DFT results

Compound; Symmetry; Theory; Wavelength of the reflectance dip [nm]; R_min at the reflectivity dip [%]
Hf2NbBi; No. 123; r²SCAN; 510; 47
Ba4Pd2Au; No. 122; r²SCAN; 550; 32
HfZrSb; No. 139; r²SCAN; 410; 36
cubic PbVO3; No. 221; r²SCAN+U; 400; 18
Ca4Ag2ZnIn; No. 166; r²SCAN; 550; 29
SrLaSn2; No. 123; r²SCAN; 500; 48
HoCuAs2; P4/nmm; r²SCAN; 470; 37
Rh2Ge; No. 225; r²SCAN; 410; 31
MnNiRuGe; F-43m; r²SCAN; 390; 42
HfPS; No. 71; r²SCAN; 720; 30
Nd3Ga; No. 221; r²SCAN; 390; 46
ThReB4; No. 65; r²SCAN; 570; 40
SrMgGa; No. 12; r²SCAN; 500; 54
Sr2Ir; No. 12; r²SCAN; 560; 39
ErZnTl; P63/mmc; r²SCAN; 510; 47
Ru2VGe; P4/mmm; r²SCAN; 700; 55
ScHfFeCo; F-43m; r²SCAN; 510; 45
NiPd5Se8; F-43m; r²SCAN; 510; 45
La2Pt4InSi3; No. 115; r²SCAN; 540; 41
HfRuPdGa; No. 119; r²SCAN; 470; 45
Sr4Zn3In; No. 139; r²SCAN; 740; 57
YRhIn2; Cmcm; r²SCAN; 530; 46
YScIr2; Cmmm; r²SCAN; 440; 29
Mg2Au3Al; No. 65; r²SCAN; 740; 79